At the r²SCAN level, LaSb3O9 (P21/m) shows a formation energy of -1.97 eV/atom.